DFT (r2SCAN) run on Zr₅Zn₄Ga (P4/mmm) finished: average Bader volume per Zr atom = 16.9 Å3, average Bader volume per Zn atom = 19.6 Å3, average Bader volume per Ga atom = 21.7 Å3
DFT (r2SCAN) run on ZrTa₃Ru₄ (Pmmm) finished: average Bader volume per Zr atom = 12.8 Å3, average Bader volume per Ta atom = 13.7 Å3, average Bader volume per Ru atom = 18.8 Å3
DFT (r2SCAN) run on CaScAu₂ (P4/mmm) finished: average Bader volume per Ca atom = 12.5 Å3, average Bader volume per Sc atom = 11.9 Å3, average Bader volume per Au atom = 29.8 Å3
DFT (r2SCAN) run on TiRhIrIn (I4̄m2) finished: average Bader volume per Ti atom = 9.4 Å3, average Bader volume per Rh atom = 17.8 Å3, average Bader volume per Ir atom = 20.9 Å3, average Bader volume per In atom = 14.3 Å3
DFT (r2SCAN) run on Li2ZnSnS4 (Pc) finished: average Bader volume per Li atom = 3.7 Å3, average Bader volume per Zn atom = 13.4 Å3, average Bader volume per Sn atom = 18.3 Å3, average Bader volume per S atom = 33.1 Å3
r²SCAN+rVV10 run on Tl5Nb2S4Br9 (Immm) finished: average Bader volume per Tl atom = 31.3 Å3, average Bader volume per Nb atom = 12.3 Å3, average Bader volume per S atom = 23.3 Å3, average Bader volume per Br atom = 33.2 Å3
DFT (r2SCAN) run on Y₆Mg₂₃Ru (Fm3̄m) finished: average Bader volume per Y atom = 21.1 Å3, average Bader volume per Mg atom = 24.6 Å3, average Bader volume per Ru atom = 38.5 Å3
DFT (r2SCAN) run on Pd3Ge (Pm-3m) finished: average Bader volume per Pd atom = 15.2 Å3, average Bader volume per Ge atom = 13.5 Å3
DFT (r2SCAN) run on Y₅Al₄ (P2₁/c) finished: average Bader volume per Y atom = 19.1 Å3, average Bader volume per Al atom = 35.9 Å3
DFT (r2SCAN) run on Pd₅AgGe (P4/mmm) finished: average Bader volume per Pd atom = 16.7 Å3, average Bader volume per Ag atom = 15.5 Å3, average Bader volume per Ge atom = 12.1 Å3
DFT (r2SCAN) run on Mg₂Au₆Zn (P4₂/mnm) finished: average Bader volume per Mg atom = 5.4 Å3, average Bader volume per Au atom = 21.6 Å3, average Bader volume per Zn atom = 11.8 Å3
r²SCAN+U+rVV10 run on Rb3V2Br9 (P63/mmc) finished: average Bader volume per Rb atom = 28.7 Å3, average Bader volume per V atom = 10.2 Å3, average Bader volume per Br atom = 36.1 Å3
DFT (r2SCAN) run on Ba₂SrIn₂ (P3̄m1) finished: average Bader volume per Ba atom = 38.0 Å3, average Bader volume per Sr atom = 26.5 Å3, average Bader volume per In atom = 56.5 Å3
DFT (r2SCAN) run on YZr₄N₄ (I4/m) finished: average Bader volume per Y atom = 15.2 Å3, average Bader volume per Zr atom = 14.5 Å3, average Bader volume per N atom = 13.2 Å3
DFT (r2SCAN) run on Na2Bi(CO3)(PO4) (P21/m) finished: average Bader volume per Na atom = 8.9 Å3, average Bader volume per Bi atom = 18.7 Å3, average Bader volume per C atom = 3.5 Å3, average Bader volume per P atom = 2.9 Å3, average Bader volume per O atom = 16.8 Å3
DFT (r2SCAN) run on ZrNi₅Si₂ (Immm) finished: average Bader volume per Zr atom = 13.8 Å3, average Bader volume per Ni atom = 12.5 Å3, average Bader volume per Si atom = 11.7 Å3
DFT (r2SCAN) run on MoCr₂Ga (Ama2) finished: average Bader volume per Mo atom = 16.4 Å3, average Bader volume per Cr atom = 11.9 Å3, average Bader volume per Ga atom = 14.7 Å3
DFT (r2SCAN) run on NaTl(BF₄)₂ (P3̄) finished: average Bader volume per Na atom = 8.2 Å3, average Bader volume per Tl atom = 29.3 Å3, average Bader volume per B atom = 1.0 Å3, average Bader volume per F atom = 16.1 Å3
DFT (r2SCAN) run on Ta4VS8 (P63/mmc) finished: average Bader volume per Ta atom = 13.1 Å3, average Bader volume per V atom = 10.1 Å3, average Bader volume per S atom = 21.6 Å3
DFT (r2SCAN) run on BiSc5Se4 (Immm) finished: average Bader volume per Bi atom = 37.1 Å3, average Bader volume per Sc atom = 11.9 Å3, average Bader volume per Se atom = 30.2 Å3
DFT (r2SCAN) run on Ca₃Y₂Mg₄ (P3̄m1) finished: average Bader volume per Ca atom = 18.0 Å3, average Bader volume per Y atom = 32.5 Å3, average Bader volume per Mg atom = 39.3 Å3
r²SCAN+rVV10 run on Y₅Te₅S₂ (C2/m) finished: average Bader volume per Y atom = 16.2 Å3, average Bader volume per Te atom = 40.4 Å3, average Bader volume per S atom = 31.6 Å3
DFT (r2SCAN) run on antimony(V) oxide (Cmmm) finished: average Bader volume per Sb atom = 8.9 Å3, average Bader volume per O atom = 14.9 Å3
DFT (r2SCAN) run on Rb₂Mg₅Pb₃ (I4/mmm) finished: average Bader volume per Rb atom = 34.4 Å3, average Bader volume per Mg atom = 9.8 Å3, average Bader volume per Pb atom = 64.8 Å3